Computed values

[r²SCAN+rVV10] ZnAl(HAsO4)(AsO4)·2H2O (P2_1), non-spin-polarized: density = 3.43 g/cm3, crystal binding energy relative to isolated atoms = 4.28 eV per atom
[DFT-r2SCAN] Zr2Sb (I4/mmm): density = 7.42 g/cm3, energy relative to competing phases = -26 meV atom⁻¹, crystal binding energy relative to isolated atoms = 5.39 eV per atom, Fermi-level density of states = 0.64 per eV per atom
[DFT-r2SCAN] Zr3O3N2 (Cmcm): density = 5.06 g/cm3, energy relative to competing phases = 7 meV atom⁻¹, crystal binding energy relative to isolated atoms = 7.30 eV per atom
[r²SCAN+rVV10] ordered HgTe0.25Se0.5S0.25 (I-42m): density = 7.90 g/cm3, energy relative to competing phases = 30 meV atom⁻¹, crystal binding energy relative to isolated atoms = 1.94 eV per atom, Fermi-level density of states = 0.01 per eV per atom
[DFT-r2SCAN] AcAl3 (P6_3/mmc): density = 5.23 g/cm3, energy relative to competing phases = -16 meV atom⁻¹, crystal binding energy relative to isolated atoms = 3.98 eV per atom, Fermi-level density of states = 0.36 per eV per atom
[DFT-r2SCAN] Th2Au2Hg (P4/mbm): density = 13.81 g/cm3, energy relative to competing phases = -17 meV atom⁻¹, crystal binding energy relative to isolated atoms = 4.46 eV per atom, Fermi-level density of states = 0.68 per eV per atom
[r²SCAN+rVV10] Hg7Cd8PtTe8S8 (P1), non-spin-polarized: density = 6.74 g/cm3, crystal binding energy relative to isolated atoms = 2.45 eV per atom, Fermi-level density of states = 0.116 per eV per atom
[DFT-r2SCAN] Sc2InS4 (C2/m): density = 3.48 g/cm3, energy relative to competing phases = 61 meV atom⁻¹, crystal binding energy relative to isolated atoms = 4.89 eV per atom
[DFT-r2SCAN] Sr2Rh3 (Cmce): density = 7.16 g/cm3, energy relative to competing phases = 8 meV atom⁻¹, crystal binding energy relative to isolated atoms = 4.24 eV per atom, Fermi-level density of states = 0.66 per eV per atom
[DFT-r2SCAN] Gd3(BO3)2F3 (C2/c): density = 6.63 g/cm3, energy relative to competing phases = 16 meV atom⁻¹, crystal binding energy relative to isolated atoms = 6.76 eV per atom [experiment: density = 6.628 g/cm³ (single crystal, 293 K, X-ray density, single-crystal X-ray diffraction)]
[DFT-r2SCAN] Mg32Nb15SbO72 (P3): density = 4.43 g/cm3, energy relative to competing phases = 0 meV atom⁻¹, crystal binding energy relative to isolated atoms = 5.95 eV per atom
[r²SCAN+rVV10] In5P3Te3 (Pmm2): density = 5.29 g/cm3, energy relative to competing phases = 18 meV atom⁻¹, crystal binding energy relative to isolated atoms = 3.21 eV per atom
[optB86b-vdW] ordered As2Te1.5Se1.5 (Cm): density = 5.93 g/cm3, energy relative to competing phases = 2 meV atom⁻¹
[DFT-r2SCAN] RhZr32Te31 (Cm), non-spin-polarized: density = 7.34 g/cm3, crystal binding energy relative to isolated atoms = 5.01 eV per atom, Fermi-level density of states = 0.343 per eV per atom
[DFT-r2SCAN] Tl2F3 (C2/m): density = 7.80 g/cm3, energy relative to competing phases = 59 meV atom⁻¹, crystal binding energy relative to isolated atoms = 3.28 eV per atom
[vdW-DF-cx] Sb4SiO4(PO4)2(SO4) (Cm), no spin: density = 4.37 g/cm3
[DFT-r2SCAN] KNa2GdBr6 (P2_1): density = 3.78 g/cm3, energy relative to competing phases = 13 meV atom⁻¹, crystal binding energy relative to isolated atoms = 3.48 eV per atom
[r²SCAN+rVV10] Na2SO3 (P-3): density = 2.74 g/cm3, energy relative to competing phases = 64 meV atom⁻¹, crystal binding energy relative to isolated atoms = 4.17 eV per atom [experiment: density = 2.63 g/cm³ (288 to 298 K), cohesive energy = 2364 kJ/mol (enthalpy of atomisation at 298.15 K)]
[r²SCAN+rVV10] AgScSe2 (P-3m1): density = 6.00 g/cm3, energy relative to competing phases = -3 meV atom⁻¹, crystal binding energy relative to isolated atoms = 4.47 eV per atom [experiment: AgScSe2 (orthorhombic, AgErSe2 type, P212121): density = 5.33 g/cm³ (X-ray density)]
[DFT-r2SCAN] CaYNi (Cmcm): density = 3.82 g/cm3, energy relative to competing phases = 26 meV atom⁻¹, crystal binding energy relative to isolated atoms = 3.84 eV per atom, Fermi-level density of states = 0.71 per eV per atom
[r²SCAN+rVV10] BaAg3Te3 (P6_3/m): density = 6.16 g/cm3, energy relative to competing phases = 103 meV atom⁻¹, crystal binding energy relative to isolated atoms = 3.32 eV per atom, Fermi-level density of states = 0.60 per eV per atom
[rev-vdW-DF2] 2H-TaS2: density = 6.94 g/cm3, energy relative to competing phases = 6 meV atom⁻¹, Fermi-level density of states = 0.83 per eV per atom [experiment: density = 6.86 g/cm³ (hexagonal)]
[r²SCAN+rVV10] ordered CdTe0.8S0.2 (P3m1): density = 5.63 g/cm3, energy relative to competing phases = 33 meV atom⁻¹, crystal binding energy relative to isolated atoms = 2.51 eV per atom
[DFT-r2SCAN] Ni2PtSi (P4/mbm): density = 11.83 g/cm3, energy relative to competing phases = 29 meV atom⁻¹, crystal binding energy relative to isolated atoms = 5.39 eV per atom, Fermi-level density of states = 0.29 per eV per atom